First-principles data

Calculations on K2Mg2SbBi (space group P4mm) with DFT (PBE) yield an incompressibility of 21 GPa. With MACE-MPA-0 (machine-learned potential), we obtain for orthorhombic ordered CoGe0.5Si0.5 (space group Pmn21) a V/N of 12.4 Å³ per atom. With SevenNet-l3i5 (machine-learned potential), we obtain for ScAlO3 (space group Cm) (remark: without LO-TO splitting) a maximum zone-center phonon frequency (no LO-TO splitting) of 736 cm^-1. Calculations on tetragonal CaSSbY (space group P4/mmm) with SevenNet-0 (machine-learned potential) yield an incompressibility of 52 GPa. Calculations on monoclinic sodium chromium oxide (space group C2/m) (4.5 GPa) with WC yield a calculated bandgap energy of 1.62 eV. Calculations on Cu2Ni3SbO8 (space group R-3m) with DFT (PBEsol) yield a net magnetization of 0.21 μB per atom. Calculations on half-Heusler MgNiBi (space group F-43m) (at 1 GPa) with r2SCAN meta-GGA (remark: without LO-TO splitting) yield a maximum zone-center phonon frequency (no LO-TO splitting) of 233 cm^-1. Calculations on rhombohedral ordered Cd0.5Zn0.5SnO3 (space group R3) with SevenNet-0 (machine-learned potential) yield an incompressibility of 132 GPa. Calculations on hexagonal Cs2N2SZn3 (space group P6/mmm) with PET-OMat-S (machine-learned potential) yield an E_f of -0.15 eV atom⁻¹. In the lab, CuCl2 (C2/m) shows a formation enthalpy of -52.3 kcal/mol, or -0.756 eV/atom (298 K). With PBE+D4, we obtain for tolbachite (CuCl2) (space group C2/m) an E_f of -0.57 eV atom⁻¹. Calculations on orthorhombic MoO9W2 (space group Cmmm) (uniaxially strained by +2% along [010]) with DFT (PBEsol) (remark: doubtful: the gap is so narrow that the bands may be inverted) yield a conduction-band effective mass of 0.22 m0. With PET-OMAD-S (machine-learned potential), we obtain for monoclinic scandium digermanate (space group C2/c) a V/N of 12.4 Å³ per atom.